Simulation summary

formula & symmetry & functional & remark & energy of formation [eV/atom] \\
\hline
In2B3P5 & Imm2, no. 44 & SCAN & doubtful: it includes the strain energy of another functional's geometry & -0.12 \\
Ir3Ga & P4/mmm, no. 123 & SCAN & doubtful: it includes the strain energy of another functional's geometry & -0.12 \\
TaTi2Ru3 & P4/mmm & DFT-HSE06 & - & -0.85 \\
Y3RuNi2 & P4/mmm, no. 123 & DFT-r2SCAN & - & -0.36 \\
ordered Mg0.375Hg0.625S0.625Te0.375 & P3m1, no. 156 & DFT-PBEsol & - & -0.52 \\
MgPt5As & P4/mmm, no. 123 & DFT-r2SCAN & - & -0.53 \\
Ti3Zn2In & Cmmm, no. 65 & DFT (LDA) & doubtful: it includes the strain energy of another functional's geometry & -0.20 \\
Ba4Tl3InBi4 & Cm, no. 8 & PBEsol+D3(BJ) & doubtful: it includes the strain energy of another functional's geometry & -0.63 \\
ordered Sn0.25Ge0.125Si0.625 & Cmm2, no. 35 & PET-OMAD-S (machine-learned potential) & - & 0.10 \\
Cs2SiCl4Br2 & I4/mmm, no. 139 & MS-PBEl & - & -1.46 \\
CoCu5 & P4/mmm, no. 123 & DFT (LDA) & doubtful: it includes the strain energy of another functional's geometry & 0.08 \\
Mg2YCu2 & I4/mmm, no. 139 & DFT-PBEsol & - & -0.12 \\